First-principles data

Compound, Symmetry, System, Method, Remark, Formation energy E_f [eV]
ZnHgSTe, "I2_12_12_1, #24", "neutral Hg vacancy defect, vs. pure elements, 32 atoms/cell", DFT (PBEsol), -, 1.39
Ag2Pd7Ca3, "C2/m, #12", "neutral Ca vacancy defect (16-fold site), vs. pure elements, 36 atoms/cell", r2SCAN meta-GGA, -, 3.10
Fr2KYBr6, Fm-3m, "neutral Y-on-K antisite, 40-atom cell, from the pure elements", SOGGA, -, 2.60
Al6CuPd5, "P2/m, #10", "neutral interstitial O, vs. pure elements, 24 atoms/cell", DFT (PBEsol), -, -1.50
In3AuBa, "I4mm, #107", "neutral In vacancy defect (4-fold site), vs. pure elements, 25 atoms/cell", DFT (PBEsol), -, 1.33
ordered Sn0.6Ge0.3Si0.1, "Cm, #8", "neutral Sn vacancy defect (site 2 of 6), vs. pure elements, 30 atoms/cell", r2SCAN meta-GGA, -, 1.49
ordered Si0.5Ge0.4Sn0.1, "C2, #5", "neutral Sn on the Si site (next to 1 Ge, 2 Si and 1 Sn), vs. pure elements, 40 atoms/cell", optB88-vdW, doubtful: it includes the strain energy of another functional's geometry, 0.62
MnTa3Mg4N8, "R-3m, #166", "neutral Mg on the Ta site, vs. pure elements, 32 atoms/cell", r2SCAN+rVV10, doubtful: it includes the strain energy of another functional's geometry, 0.47
Bi2Ba2S5, "C2/m, #12", "neutral S vacancy defect (site 2 of 3), vs. pure elements, 36 atoms/cell", SevenNet-l3i5 (machine-learned potential), -, 1.83
Cr3NbTi2N6, P3m1, "neutral N interstitial, 48-atom cell, from the pure elements", SevenNet-0 (machine-learned potential), -, 2.36
Al8P2As3Sb3, Cm, "neutral Al vacancy (site 1 of 8), 32-atom cell, from the pure elements", AM05, doubtful: it includes the strain energy of another functional's geometry, 2.55
SnSi6C7, "R3, #146", "neutral native C interstitial, vs. pure elements, 28 atoms/cell", HSE06 hybrid DFT, -, 5.76
Ga2ZnY, "P4/mmm, #123", "neutral Zn on the Y site, vs. pure elements, 32 atoms/cell", HSE06 hybrid DFT, doubtful: it includes the strain energy of another functional's geometry, 3.29
Al3InP3As, "C2, #5", "neutral In vacancy defect, vs. pure elements, 48 atoms/cell", MACE-MPA-0 (machine-learned potential), -, 2.00
InPt4P, "P4/mmm, #123", "neutral P on the In site, vs. pure elements, 24 atoms/cell", SevenNet-l3i5 (machine-learned potential), -, 0.83
Zr2Ge3SiN8, "Imm2, #44", "neutral Ge vacancy defect (4-fold site), vs. pure elements, 28 atoms/cell", MACE-MPA-0 (machine-learned potential), "doubtful: the cell, or its vacuum, may be too small for this result", 3.83